PBEsol run on Ti2Sn, (10-10) film, about 8 Å thick, with Pb for the outermost Sn finished: work function = 4.17 eV
HISS run on (11-20) ordered In0.5Al0.5P0.5Sb0.5 surface in P3m1, 10.6 Å thick layer finished: calculated smallest direct gap = 1.818 eV
r2SCAN run on L10 VIr, Mo replacing Ir, 1-in-16 replacement finished: substitution energy = 1.33 eV
HSE06 run on CsCdCl2Br in P4/mmm, I replacing Cl, 1-in-12 replacement finished: calculated widest gap near the Fermi level = 2.190 eV, calculated gap between filled and empty levels = 2.190 eV